DFT results

PBEsol on rescaled r²SCAN geometries predicts that cleavage along a (100) plane doped with S at N sites in TiN (titanium nitride) in No. 225 (S coverage 2.79 nm⁻², i.e. 1 per 4 surface primitive cells, neutral supercell, 2.12 Å interplanar spacing at the cut, both fracture faces terminated by Ti and N) (remark: not checked against measurements) has a change in unrelaxed cleavage energy per S atom with respect to the pristine crystal of -1.18 eV, a peak cohesive stress in unrelaxed cleavage, approximated by the stress at r2SCAN's peak-stress opening of 28.9 GPa and a relative change in cohesive strength vs. the pure crystal (estimated at the r2SCAN peak-stress separation) of -13.7 %.
LAK on r²SCAN geometries gives a Ga atom (bonded to 4 O at 1.79 to 1.88 Å) in amorphous Ga-Zn oxide (Ga:Zn = 5:1) (defect-free, quenched sample 3) (remark: such values missed their lab check; a learned potential made the glass) a ⁷¹Ga quadrupole coupling C_Q (eQV_zz/h) of 14.6 MHz.
DD-PBE0 on HSE06 geometries gives Sn on Si's site next to interstitial Ni in diamond cubic Si in Fd-3m (charge +1, spin 1/2, about Cs symmetry, nucleus: Ni with 5 Si at 2.26 to 2.38 Å and 1 Sn at 2.52 Å, part of the defect and with the most spin) (remark: not checked against measurements; sensitive to the k-mesh) an eQV_zz/h for ⁶¹Ni of -2.89 MHz.
rev-vdW-DF2 gives an ordered monolayer of the carboxylic acid C13H23F3O2 (R-COOH → RCOO* + ½ H2, R = 12,12,12-trifluorododecyl) on pristine Rh(111) (remark: not checked against measurements; a small difference, which magnifies errors) an energy change per molecule added on taking the packing density from 3.22 to 4.02 per nm² (negative if energy is released) of -2.3 eV and an energy change per molecule added on taking the packing density from 4.02 to 4.60 per nm² (negative if energy is released) of -1.2 eV.
HSE06 on r²SCAN geometries predicts that an In atom (bonded to 6 O; 3.32 Å from the defect) at an O vacancy with one H 4.4 Å away (charge +1; as H on metal; the missing O was bonded to 1 In and 2 Ga; the metals nearest to the vacant site are Ga at 2.1 Å, Ga at 2.5 Å, In at 2.7 Å, In at 3.1 Å and Ga at 3.2 Å) in amorphous In-Ga oxide (In:Ga = 2:1) (remark: such values missed their lab check, which had only other elements; a learned potential made the glass) has an indium-115 quadrupolar coupling C_Q of -240 MHz.
TASK on r²SCAN geometries predicts that anatase TiO2 (I41/amd) with H on 1.56% of the O sites (9.1×10²⁰ cm⁻³) (periodic array of neutral dopants, at the undoped r2SCAN lattice, no spin-orbit coupling) (remark: not checked against measurements) has a Fermi level relative to the conduction band minimum of 0.289 eV.
RPBE//rev-vdW-DF2 gives the reaction Zr(cyclo[CCHCHCHCH])(CH3)2(Cp)* → Zr(CH3)2(Cp)* + cyclo[CCHCHCHCH]* on Si-terminated ZrSi2(021) (axes c < a < b) (remark: this method puts whole depositions too far uphill) a reaction energy E_rxn, non-interacting separate adsorbates of -0.01 eV.
transition-state theory on RPBE//r²SCAN+rVV10 predicts that the etch step (*Ge)2GeF2 + H2O(g) → (*Ge)GeF2(OH) + *GeH (H2O breaking the Ge-Ge back bond; once the site has reacted with 1 F2) on Ge(100)-(2×1), with one F on each dimer atom (1.28 nm² cell) (remark: r2SCAN+rVV10 missed its lab check on barriers) has a base-10 logarithm of the reaction rate in s⁻¹ per unoccupied site, starting from the gaseous reactant at 1 Torr and 25 °C of -16.4, a base-10 logarithm of the reaction rate in s⁻¹ per unoccupied site, starting from the gaseous reactant at 1 Torr and 250 °C of -8.5 and a base-10 logarithm of the reaction rate in s⁻¹ per unoccupied site, starting from the gaseous reactant at 1 Torr and 600 °C of -4.2.